compound  symmetry  case  method  remark  ²⁹Si isotropic hyperfine coupling constant [MHz]  b(²⁹Si) (A∥ = a + 2b) [MHz]
α-quartz silicon(IV) oxide  P3₂21  nitrogen–germanium defect pair (NO–GeSi), charge 0, spin 1/2, about C1 symmetry, nucleus: Si with 3 O at 1.60 to 1.61 Å and 1 N at 1.71 Å, 1.71 Å from the atom with the most spin  DFT-HSE06  the isotropic part lacks core polarization  38.1  0.69
diamond cubic elemental silicon  -  iron–boron defect pair (Feᵢ–B_Si), charge +1, spin 2, about Cs symmetry, nucleus: Si with 4 Si at 2.36 to 2.42 Å and 1 Fe at 2.74 Å, 2.74 Å from the atom with the most spin  r2SCAN on HSE06 geometries  the isotropic part lacks core polarization  -6.25  -0.90
hafnon (hafnium(IV) silicate)  -  hydrogen–nitrogen defect pair (Hᵢ–N_O), charge -1, spin 1/2, about C1 symmetry, nucleus: Si with 4 O at 1.61 to 1.63 Å, 3.68 Å from the atom with the most spin  r2SCAN on HSE06 geometries  this charge is never the stable one; the isotropic part lacks core polarization  -2.45  -1.12
4H-carborundum  P6₃mc  fluorine–nitrogen defect pair (Fᵢ–N_C), 4H polytype, charge +1, spin 1/2, on the quasi-cubic site of C, about Cs symmetry, nucleus: Si with 1 N at 1.79 Å and 3 C at 1.86 to 1.88 Å, 1.79 Å from the atom with the most spin, mean of 2 alike  PBEsol on HSE06 geometries  this charge is never the stable one; the isotropic part lacks core polarization  2.13  -1.31
zinc-blende Si₀.₅Ge₀.₅  -  vacancy–boron defect pair (VSi–BSi), an ordered alloy, charge -1, spin 1, about Cs symmetry, nucleus: Si with 4 Ge at 2.40 to 2.43 Å, 5.74 Å from the atom with the most spin, mean of 2 alike  PBEsol on HSE06 geometries  the isotropic part lacks core polarization  -11.1  -2.87
beta-trisilicon tetranitride  -  phosphorus–phosphorus defect pair (PSi–PSi), charge +1, spin 1/2, about C1 symmetry, nucleus: Si with 4 N at 1.73 to 1.76 Å, 2.94 Å from the atom with the most spin  r2SCAN on HSE06 geometries  this charge is never the stable one; the isotropic part lacks core polarization  -21.7  -0.85